crystal; symmetry; case; method; remark; result
gallium zinc oxide (amorphous, 1 Ga per 1 Zn); -; 36 Zn atoms, quenched, defect-free, sample ID 4; HSE06 on r2SCAN geometries; "such values missed their lab check; a learned potential made the glass"; "all-site mean magnitude of C_Q (eQV_zz/h) for ⁶⁷Zn 22.0 MHz; mean absolute value of C_Q (e²qQ/h) for ⁶⁷Zn in the 27 ZnO4 polyhedra 22.6 MHz; mean absolute value of C_Q (e²qQ/h) for ⁶⁷Zn in the 8 ZnO5 polyhedra 20.6 MHz"
fluorinated wurtzite ZnO(10-10), with 11.9 F per nm²; -; "B atom (in BCl2; bonded to 2 Cl, and to O of the surface) of reacted BCl3 (split into BCl2 (on O) and Cl (on Zn)), coverage 0.75 per nm²"; r2SCAN ΔSCF on r2SCAN+rVV10 geometries; "not checked against measurements; the surface is metastable, as it has a lower form; other products may be lower"; "B 1s chemical shift referenced to the boron atom bonded to 3 Cl in the free BCl3 molecule -0.46 eV; initial-state contribution to the B 1s core-level shift relative to B bonded to 3 Cl in gas-phase BCl3 0.60 eV; final-state term of ΔBE(B 1s) vs. gas-phase BCl3 (reference B bonded to 3 Cl) -1.06 eV"
indium gallium oxide (amorphous, 1 In per 1 Ga); -; "In atom (bonded to 6 O; 2.92 Å from the defect) at interstitial H (charge +1; as a hydroxyl; nearest metals Ga at 2.4 Å, Ga at 2.7 Å, In at 2.8 Å, In at 2.8 Å and In at 2.8 Å)"; LAK on r2SCAN geometries; "such values missed their lab check, which had only other elements; a learned potential made the glass"; C_Q(¹¹⁵In) 253 MHz
amorphous form of In2O3; -; "O atom (bonded to 4 In; 3.43 Å from the defect) at interstitial H (charge +1; as a hydroxyl; nearest metals In at 2.7 Å, In at 2.7 Å, In at 2.7 Å, In at 3.2 Å and In at 3.8 Å)"; DFT-r2SCAN; "not checked against measurements; a learned potential made the glass; the structure isn't a minimum in HSE06; without the cell's charged background, about 0.2 eV higher per unit of positive charge; with the core hole its sign may differ"; "initial-state ΔBE(O 1s) vs. the O mean in the defect-free film -0.57 eV; ΔE_B(O 1s, initial state) with respect to the same site in the defect-free cell 0.06 eV"
Mo interstitial in a-MgAl2O4; -; total charge +4, E_F halfway between the band edges, sample mean over cells with the metal at each cell's lowest-energy site; r2SCAN+rVV10 on r2SCAN geometries; "not checked against measurements; a learned potential made the glass"; "incorporation energy with respect to bulk Mo 3.42 eV; E_sol vs. isolated Mo atom -2.56 eV"
HfZrO4; Pc; Mg on Hf's site next to a vacancy of O, polar orthorhombic phase, Hf and Zr in alternate (001) planes, charge +1, spin 1/2, on the O site with 2 Hf and 1 Zr at a mean 2.11 Å, about C1 symmetry, nucleus: Zr with 7 O at 2.10 to 2.22 Å, 2.15 Å from the atom with the most spin; DD-PBE0 on HSE06 geometries; "this charge is never the stable one; the isotropic part is numerically unsure by about 3 MHz; the isotropic part lacks core polarization"; isotropic hyperfine parameter a for zirconium-91 12.6 MHz
adsorbed Si atom on δ-phase Ni2Si(100) (setting b < a < c) with Ni termination and a precoverage of 3.8 SiCl per nm²; -; slab area 1.05 × 10⁻¹⁴ cm² per cell; r2SCAN+rVV10//rev-vdW-DF2; the same calculation in rev-vdW-DF2 missed its lab check on clean surfaces; ΔE_form (ref. SiH4(g) and H2(g)) -0.64 eV
bare (111)-oriented aluminum surface; -; ordered monolayer of the alkyne C8H6 (R-C≡CH → RCC* + ½ H2, R = phenyl); optB88-vdW on rev-vdW-DF2 geometries; this kind of calculation missed its lab check; most stable coverage by energy per molecule (among 3.63, 4.15 and 4.84) 4.15 molecules/nm²
TiSi2; Fddd; free-standing 1.24 nm thick (111) film, with a the shortest axis and c the longest, 20 atomic layers, both faces Si-terminated and cut 0.28 Å above the next Si layer, with 4.4 O atoms/nm² adsorbed in an ordered layer on the top face, 300 K, current along [10-1]; DFT-r2SCAN; "not checked against measurements; partly reconstructed from the ideal cut"; "G_ball/W (ΔE_F = -0.2 eV) 6.75 G₀/nm; G_ball/W (ΔE_F = -0.1 eV) 6.11 G₀/nm; G_ball/W (ΔE_F = +0.1 eV) 5.29 G₀/nm; G_ball/W (ΔE_F = +0.2 eV) 4.59 G₀/nm"
bare (0001)-oriented titanium surface; -; "Si atom (in C4H10NSi; bonded to N and 2 C, and to 2 Ti of the surface) of reacted SiMe2(NMe2)2 (split into C4H10NSi (on Ti), 2 × H (on Ti) and C2H6N (on Ti)), coverage 0.84 × 10¹⁴ cm⁻²"; r2SCAN+rVV10; other products may be lower; "length of the Si–N bond 1.73 Å; minimum Si–C bond length 1.91 Å; maximum bond distance r_max(Si–C) 1.96 Å; closest Si–Ti contact distance to the surface 2.56 Å; maximum bond length r_max(Si–Ti_surf) 2.58 Å; height above the topmost non-hydrogen atom of the adsorbate-free surface 2.0 Å"
gas-phase dissociation Hf(allyl)(NMe2)3⁻ → Hf(allyl)(NMe2)2⁻ + NMe2; -; -; ωB97M-V//ωB97X-D3(BJ); not checked against measurements; 0 K dissociation energy 3.23 eV
otherwise clean InAs(110) surface; -; "reaction PH3(g) + CH3* → PH2* + CH4(g) (exchange with a surface group; the molecule's H atom bonds to the surface group's C atom, and the rest of the molecule stays on the surface) at a surface In atom, H bonded to a neighbouring As, A = 1.57 nm² per cell"; rev-vdW-DF2//r2SCAN+rVV10; not checked against measurements; "pre-reaction adsorption energy, negative when bound -0.61 eV; reaction energy from separated reactants to separated products -0.88 eV; energy of reaction from isolated reactants to adsorbed products, before any product desorbs -1.05 eV; energy cost of desorbing the gaseous product from the surface 0.18 eV"
CoCp2 adsorbed on chlorinated rutile TiO2(110), with 2.6 terminal Cl and 2.6 bridging Cl per nm²; -; molecularly adsorbed at 0.87 per nm²; HSE06-D3//r2SCAN+rVV10; "not checked against measurements; a self-trapped state could be lower; the gap nearly closes, so it's sensitive to the cell and method; depends on the slab's thickness"; E_ad (negative values indicate attraction to the surface) -1.86 eV
threefold-coordinated As with a dangling bond (bonded to three Ga) near the HfO2/GaAs(110) interface; -; 1.2 Å into the GaAs from interface 2, the lower (110) face of GaAs against HfO2, total charge 0, reaction: As• + HCl → As-Cl + H; RPBE; "one path at one site in one model; not checked against measurements"; reaction energy from isolated reactants to isolated products 2.84 eV
indium gallium oxide (amorphous, 1 In per 2 Ga); -; "Ga atom (bonded to 4 O; 3.51 Å from the defect) at an O vacancy with one H 2.3 Å away (charge -1; as H on metal; the missing O was bonded to 1 In and 3 Ga; the metals nearest to the vacant site are Ga at 1.6 Å, Ga at 1.7 Å, Ga at 2.3 Å, In at 2.7 Å and Ga at 3.3 Å)"; LAK on r2SCAN geometries; "such values missed their lab check; a learned potential made the glass; metals trap two of the electrons, and in HSE06 such forms are almost never as stable as charge +1"; ⁷¹Ga QCC (C_Q) 26.1 MHz
monoclinic hafnia; P2_1/c; tin–zirconium complex (Sn_Hf–Zr_Hf), defect charge of -2; DFT-r2SCAN; -; "net Bader charge of one oxygen atom located 3.0 Å from the centre of the defect -1.30 e; net Bader charge of one hafnium atom located 3.1 Å from the centre of the defect 2.62 e; net Bader charge of one oxygen atom located 3.2 Å from the centre of the defect -1.33 e; net Bader charge of one oxygen atom located 3.5 Å from the centre of the defect -1.34 e; net Bader charge of one oxygen atom located 3.8 Å from the centre of the defect -1.36 e; net Bader charge of one oxygen atom located 4.0 Å from the centre of the defect -1.33 e"
V_O in a-InGaZnO4 (cooling rate 3 K/ps); -; 168-atom cell, configuration 1; HSE06 + transition-state theory with r2SCAN prefactors; "a learned potential made the glass; not checked against measurements"; base-10 logarithm of the diffusivity prefactor D_0 in cm²/s in the +2 charge state, 100–400 °C -0.5
a shorted capacitor of polar (Pca21) Hf0.5Zr0.5O2 (001) between Ta-ended TaN(111) electrodes; -; 8 cation planes thick, ordered alloy, rock-salt TaN strained to fit the film, abrupt single-domain model, polarization counted from cubic fluorite, with 1/2 O removed and 1/2 F added for each outermost cation at its top interface, polarized away from the top interface; r2SCAN+rVV10; not checked against measurements; mid-film out-of-plane polarization as a fraction of the bulk value 108 %
bare (110)-oriented tantalum surface; -; "F atom (bonded to 3 Ta of the surface; one of 2 alike) of reacted NF3 (split into N (on Ta) and 3 × F (on Ta)), coverage 0.81 × 10¹⁴ cm⁻²"; r2SCAN ΔSCF on r2SCAN+rVV10 geometries; "not checked against measurements; other products may be lower"; "F 1s binding energy shift relative to F bonded to N in gas-phase NF3 (work function of the adsorbate-free surface added) -4.21 eV; F 1s BE shift, initial-state part (adsorbate-free surface WF added, reference: F bonded to N in gas-phase NF3) -0.62 eV; F 1s BE shift due to final-state effects, referenced to F bound to N in NF3 vapor (WF of the adsorbate-free surface added to the BE) -3.59 eV"
2H-aluminum nitride; -; zirconium–vacancy complex (Zr_Al–Va_Al), charge 0, spin 1, about Cs symmetry, nucleus: Al with 4 N at 1.87 to 1.89 Å, 1.89 Å from the atom with the most spin, mean of 2 alike; DFT-HSE06; -; "²⁷Al quadrupolar coupling constant 4.09 MHz; EFG asymmetry parameter η 0.55; integrated spin magnetization in the atom's Voronoi volume 0.003 electrons; spin-up minus spin-down s occupation in the atom's PAW sphere -0.003 electrons; integrated p spin density inside the atomic PAW sphere -0.005 electrons; N_d↑ − N_d↓ in the atom's PAW sphere 0.005 electrons"
Ge–Si bond oxidation in GeH2F-SiH3 (SiGe model cluster) by aqueous HO2⁻; -; 3 more waters included explicitly, 1 mol dm⁻³ etchant, oxidation proceeds stepwise; LC-ωPBE-D3(BJ)/SMD//B3LYP-D4; "this method missed its lab check; the change with temperature is unreliable; counts from a minimum that may not be reached; ωB97M-V's barriers for Ge and SiGe are far above those from measured etch rates"; log10 of the reaction rate per bond in 1/s from the Eyring equation at 80 °C with 1 M etchant 3.0
CH3O adsorbed on the Ir (100) facet; -; -; r2SCAN+rVV10//rev-vdW-DF2; the same calculation in rev-vdW-DF2 missed its lab check; formation energy (gas-phase references: CH4, H2O, H2) 0.53 eV
β-Si3N4(0001) at a coverage of 6.0 F nm⁻² plus 6.0 NH nm⁻²; -; etch step (*N)2(*NH)SiF + Cl(g) → (*N)2SiClF + *NH• (Cl• breaking the Si-N back bond (to *NH), from the Si side), periodic surface cell, 1.50 nm² in area; r2SCAN+rVV10; "this method missed its lab check on barriers; a higher saddle may lie on the way; a lower path may exist; any barrier to the etchant's arrival is left out; semilocal DFT tends to lower or remove radicals' barriers; the saddle covers only a later part of the step; the saddle may be that of another motion; without the halogen atom's spin-orbit coupling"; transition-state energy relative to the separated reactants 3.78 eV
bare Ge(100) p(2×2) surface with tilted dimers; -; "Cl atom (in Cl3Si; bonded to Si; one of 6 alike) of the adsorbed product of the step Si2Cl6 → SiCl3* + SiCl3* (SiCl3 = trichlorosilyl), coverage 0.78 × 10¹⁴ cm⁻²"; PBEsol ΔSCF on r2SCAN+rVV10 geometries; "not checked against measurements; the product may have lower forms"; Cl 2p3/2 core-level shift (CLS) from the line of Cl bound to Si in gas-phase Si2Cl6 -2.18 eV